Calculated properties

At the harmonic transition-state theory on r2SCAN+rVV10//rev-vdW-DF2 level, cyclo[CCCHCHCHCH](ads) + O(ads) → cyclo[CCCCHCHCH](ads) + OH(ads) on Mo(321) (remark: the same calculation in rev-vdW-DF2 missed its lab check on barriers; the barrier may be too low, as DFT didn't follow the whole path) shows a lg(kf/s⁻¹) at 200 °C, site-normalised, unit coverages of -3.8, a lg(kf/s⁻¹) at 300 °C, site-normalised, unit coverages of -1.0, a lg(kf/s⁻¹) at 400 °C, site-normalised, unit coverages of 1.0 and a log10(k_rev/s⁻¹) at 300 °C, per site at unit coverages of 4.5.
According to harmonic transition-state theory on RPBE//rev-vdW-DF2, the reaction BH3* → BH2* + H* on Ru(10-15) has a log10 of the forward rate constant in s⁻¹ at 200 °C of 12.9, a log10 of the forward rate constant in s⁻¹ at 300 °C of 12.9, a log10 of the forward rate constant in s⁻¹ at 400 °C of 13.0, a log10(k_rev/s⁻¹) at 300 °C, per site at unit coverages of 8.2 and a log10 of the reactive uptake coefficient per gas-surface collision at T = 300 °C of 0.0.
According to harmonic transition-state theory on r2SCAN+rVV10//rev-vdW-DF2, H loss from cyclo[CH2CH2CH2CH2CH2]* to the surface, giving cyclo[CH2CH2CH2CH2CH]* + H*, on Cu(111) (remark: the same calculation in rev-vdW-DF2 missed its lab check on barriers) has a log10 of the forward rate constant in s⁻¹ at 200 °C of -1.0, a log10 of the forward rate constant in s⁻¹ at 300 °C of 1.3, a log10 of the forward rate constant in s⁻¹ at 400 °C of 2.9, a log10(k_rev/s⁻¹) at 300 °C, per site at unit coverages of 8.2 and a log10 of the reactive uptake coefficient per gas-surface collision at T = 300 °C of -9.4.
According to harmonic transition-state theory on rev-vdW-DF2, the reaction RhCp(CO)2* → RhCp(CO)* + CO* on Rh(111) precovered with 5.7 NH per nm² (surface cell area 1.57 nm²) (remark: this method missed its lab check on clean surfaces' barriers; may be too fast, as any rise to the separated fragments isn't counted) has a log10 of the forward rate constant in s⁻¹ at 200 °C of 9.9, a log10 of the forward rate constant in s⁻¹ at 300 °C of 10.5, a log10 of the forward rate constant in s⁻¹ at 400 °C of 10.9 and a log10 of the reactive sticking coefficient at 300 °C, neglecting site blocking by the layer of 0.0.
At the harmonic transition-state theory on r2SCAN+rVV10//rev-vdW-DF2 level, CH3C* dissociation into CH3* and C* on Ir(111) (remark: the same calculation in rev-vdW-DF2 missed its lab check on barriers) shows a log10 of the forward rate constant in s⁻¹ at 200 °C of -4.9, a log10 of the forward rate constant in s⁻¹ at 300 °C of -1.7, a log10 of the forward rate constant in s⁻¹ at 400 °C of 0.6 and a log10(k_rev/s⁻¹) at 300 °C, per site at unit coverages of 4.8.
At the harmonic transition-state theory on r2SCAN+rVV10//rev-vdW-DF2 level, the reaction Al(CH3CH(CH2)CH3)(Me-amd)* → Al(CH3CH(CH2)CH3)* + Me-amd* on Al-terminated RuAl(100) (Me-amd: N,N'-dimethylacetamidinate) (remark: the same calculation in rev-vdW-DF2 missed its lab check on barriers) shows a log10 of the forward rate constant in s⁻¹ at 200 °C of 6.2, a log10 of the forward rate constant in s⁻¹ at 300 °C of 7.6 and a log10 of the forward rate constant in s⁻¹ at 400 °C of 8.6.